Computed values

crystal	space group	theory	result
triclinic FeCo7Rh2	P-1	r²SCAN	n(Fe 3d) per atom summed over filled states 6.6; occupied Fe 3d band center relative to the Fermi level -3.15 eV; n(Co 3d) per atom summed over filled states 7.7; occupied Co 3d band center relative to the Fermi level -2.86 eV; n(Rh 4d) per atom summed over filled states 8.4; occupied Rh 4d band center relative to the Fermi level -3.32 eV
tetragonal ScNiPdAu	I-4m2	r²SCAN	bulk modulus 154 GPa
(NH4)3Ga2(PO4)3	C2/c	r2SCAN shifted to the HSE06 gap	static refractive index n(0) 1.59; clamped-ion dielectric permittivity ε(∞) 2.53; 589 nm refractive index 1.60; birefringence in the long-wavelength limit 0.019; birefringence at a wavelength of 589 nm 0.020; Abbe number V_d 76
orthorhombic Zr4Sn	Imma	r²SCAN	Zr-4d N(E_F) per eV per Zr atom 0.96; Sn-5s N(E_F) per eV per Sn atom 0.023; Sn-5p N(E_F) per eV per Sn atom 0.22
CoPdGe4	R-3m	r²SCAN	mean atoms-in-molecules (AIM) basin volume for Co 12.4 Å^3; mean atoms-in-molecules (AIM) basin volume for Pd 18.3 Å^3; mean atoms-in-molecules (AIM) basin volume for Ge 16.8 Å^3
orthorhombic Y3Mn4Ge4	Immm	r²SCAN	plasma frequency ω_p 1.67 eV; Fermi-surface rms average of v_F 1.85 ×10⁵ m/s; electrical resistivity times electron MFP 35.0 ×10⁻¹⁶ Ω m²; ħω_p,min 1.50 eV; maximum plasma frequency 1.78 eV; ρ × λ (best axis) 32.3 ×10⁻¹⁶ Ω m²
rhombohedral TlSn(SO4)2	R-3	r²SCAN	electron effective mass in the ab plane 9.3 m0
rhombohedral SrCa2Pd9	R-3m	r²SCAN	Sr-4d N(E_F) per eV per Sr atom 0.19; Ca-3d N(E_F) per eV per Ca atom 0.099; Pd-4d N(E_F) per eV per Pd atom 0.86
monoclinic BiGaV2S6	P21/m	r2SCAN+rVV10	⟨q_Bader⟩(Bi) 1.34 e; ⟨q_Bader⟩(Ga) 1.31 e; ⟨q_Bader⟩(V) 1.53 e; ⟨q_Bader⟩(S) -0.95 e
monoclinic Ta6Nb2Au	C2/m	r²SCAN	plasma frequency ω_p 3.56 eV; Fermi-surface rms average of v_F 3.39 ×10⁵ m/s; electrical resistivity times electron MFP 14.4 ×10⁻¹⁶ Ω m²; ħω_p,min 3.30 eV; maximum plasma frequency 3.91 eV; ρ × λ (best axis) 12.4 ×10⁻¹⁶ Ω m²
trigonal Ba2YSn2F11	P32	r²SCAN	energy above the convex hull 74 meV per atom; cohesive energy 5.08 eV per atom; volumetric mass density 4.93 g/cc; formation energy with SOC -3.548 eV per atom
orthorhombic RbAgBrCl	Cmcm	HSE	calculated minimum direct band gap 3.85 eV; bandgap calculated with spin–orbit coupling (SOC) 3.13 eV
trigonal Ba4SrMn2O9	P321	r2SCAN+U	n(Ba 5p) per atom summed over filled states 5.9; normalized first moment of the occupied Ba 5p projected density of states about the VBM -10.69 eV; n(Mn 3d) per atom summed over filled states 4.8; normalized first moment of the occupied Mn 3d projected density of states about the VBM -3.33 eV; n(O 2p) per atom summed over filled states 5.2; normalized first moment of the occupied O 2p projected density of states about the VBM -1.61 eV
rhombohedral Ce3Tb5N8	R-3m	r²SCAN	M_tot (excl. Tb 4f) 0.00 μB per formula unit
triclinic ReP2O7	P-1	r²SCAN	Re-site μ_spin magnitude (incl. SOC) 1.44 Bohr magnetons
tetragonal LaPt3P	P4mm	r²SCAN	spectral extent of optical hyperbolicity 0.00 eV; average imaginary part of the interband relative permittivity (800–2500 nm) 42
monoclinic BaCuSiTe3	Pc	r2SCAN+rVV10	dE_g/dP -91.2 meV/GPa; calculated ∂E_g/∂(ln V) 2.49 eV; calculated volume deformation potential of the minimum direct band gap 1.57 eV; bulk modulus 27.3 GPa
monoclinic Ca2In3Sn4	C2/m	r²SCAN	⟨q_Bader⟩(Ca) 1.33 e; ⟨q_Bader⟩(In) -0.14 e; ⟨q_Bader⟩(Sn) -0.56 e
triclinic SrPuO2(SeO3)2	P-1	r²SCAN	conduction-band effective mass 39.00 m0
Ti6GeN	R-3m	r²SCAN	abs(C_Q) for Ge 30.9 MHz; highest ν_NQR(Ge) 5.15 MHz; EFG V_zz (N) 0.56 ×10²¹ V/m²; electric field gradient asymmetry η at the nitrogen nucleus 0.00; abs(C_Q) for N 0.278 MHz; highest ν_NQR(N) 0.209 MHz
orthorhombic K4O(NO2)2	Ccce	r²SCAN	EFG V_zz (N) -11.8 ×10²¹ V/m²; electric field gradient asymmetry η at the nitrogen nucleus 0.33; abs(C_Q) for N 5.82 MHz; highest ν_NQR(N) 4.84 MHz
YSc3Zn2	Pmc21	r²SCAN	EFG V_zz (Y) -2.21 ×10²¹ V/m²; electric field gradient asymmetry η at the yttrium nucleus 0.24
Pd2Pt3Zn2	C2/m	r²SCAN	nearest-neighbour Pt–Zn distance 2.64 Å; nearest-neighbour Pd–Zn distance 2.66 Å
Sc4GeCSb	Cmcm	r²SCAN	nearest-neighbour Sc–C distance 2.20 Å; nearest-neighbour Sc–Ge distance 2.87 Å; nearest-neighbour Sc–Sb distance 2.90 Å
tetragonal Y2NbIr4Ge3	P-4m2	r²SCAN	dip position in the reflection spectrum 580 nm; reflectivity at the dip wavelength 43 %
monoclinic RbHgBeF6	C2	r2SCAN shifted to the HSE06 gap	calculated onset–gap separation (E_onset − E_gap) 0.10 eV; energy at which direct absorption first reaches 10 per micrometre 2.07 eV; direct optical absorption coefficient α at λ = 589 nm 13 per μm; theoretical maximum power conversion efficiency of a 0.5 μm thick solar cell from direct absorption 11.2 %
orthorhombic Mg2AuZn	Cmcm	r²SCAN	elastic stiffness C44 15.2 GPa; elastic stiffness C55 39.2 GPa; elastic stiffness C66 38.5 GPa
YBiRuO6	P-31c	r²SCAN	N(E_F) with SOC 0.23 per eV per atom
orthorhombic CsGdMnS3	Cmcm	r2SCAN+rVV10	⟨q_Bader⟩(Cs) 0.82 e; ⟨q_Bader⟩(Gd) 1.91 e; ⟨q_Bader⟩(Mn) 1.13 e; ⟨q_Bader⟩(S) -1.29 e
GdAcO3	Pnma	r²SCAN	Gd-site μ_spin magnitude (incl. SOC) 6.81 Bohr magnetons
rhombohedral Y8Sn3BiTe4	R-3m	r2SCAN+rVV10	bulk resistivity times mean free path along the axis where the product is largest 46.7 ×10⁻¹⁶ Ω m²
monoclinic La4Ni2Pd5	P2/m	r²SCAN	L* 74; a* 1; colour coordinate b* 0.00; C*_ab 1